crystal & space group & system & functional & remark & result \\
\hline
niobium arsenide (NbAs) & I41md & freestanding 0.68-nm-thick (112)-oriented thin film, 6 atomic layers, unlike faces with the top one Nb-terminated, with 3.2 N atoms/nm² adsorbed in an ordered layer on the top face, 300 K, current along [1-10], by projection on atomic spheres & r2SCAN & magnetic here, unlike the bulk, perhaps spuriously; functionals differ widely on its moments; very sensitive to the Fermi level & share of the ballistic conductance (layer 6 from the top, As) 4.2 % \\
ditantalum nitride (Ta2N) & P-3m1 & freestanding 0.47-nm-thick (01-11)-oriented thin film, 6 atomic layers, both faces Ta-terminated and cut 0.18 Å above the next N layer, 300 K, current along [2-1-10], by projection on atomic spheres & r2SCAN & - & share of the ballistic conductance (layer 1 from the top, Ta) 26.3 %; share of the ballistic conductance (layer 2 from the top, N) 2.7 %; share of the ballistic conductance (layer 3 from the top, Ta) 21.0 % \\
IrAl & Pm-3m & freestanding [100]-oriented nanowire, 2.44 nm in diameter,, 104 atoms per repeat, as Al52Ir52, 300 K, current along the wire, by projection on atomic spheres & r2SCAN & - & share of the ballistic conductance (on the undercoordinated atoms) 61.0 % \\
niobium disilicide (NbSi2) & P6222 & freestanding 1.13-nm-thick (10-11)-oriented thin film, 29 atomic layers, both faces Si-terminated and cut 0.67 Å above the next Si layer, 300 K, current along [1-210], by projection on atomic spheres & r2SCAN & partly reconstructed from the ideal cut & share of the ballistic conductance (layer 19 from the top, Si) 0.6 %; share of the ballistic conductance (layer 20 from the top, Si) 0.8 %; share of the ballistic conductance (layer 21 from the top, Si) 0.7 %; share of the ballistic conductance (layer 22 from the top, Si) 0.9 %; share of the ballistic conductance (layer 23 from the top, Nb) 8.0 %; share of the ballistic conductance (layer 24 from the top, Nb) 16.4 % \\
palladium monosilicide (PdSi) & Pnma & freestanding [010]-oriented nanowire, 0.87 nm in diameter,, 14 atoms per repeat, as Pd7Si7, 300 K, current along the wire, by projection on atomic spheres & r2SCAN & - & share of the ballistic conductance (on the undercoordinated atoms) 84.0 % \\
titanium nitride (TiN) & Fm-3m & freestanding [111]-oriented nanowire, 1.26 nm in diameter,, 96 atoms per repeat, as Ti48N48, 300 K, current along the wire, by projection on atomic spheres & r2SCAN & magnetic here, unlike the bulk, perhaps spuriously & share of the ballistic conductance (on the undercoordinated atoms) 57.0 % \\
niobium (Nb) & Im-3m & freestanding [100]-oriented nanowire, 2.05 nm in diameter,, 60 atoms per repeat, 300 K, current along the wire, by projection on atomic spheres & r2SCAN & the k-mesh may miscount a channel & share of the ballistic conductance (on the undercoordinated atoms) 45.0 % \\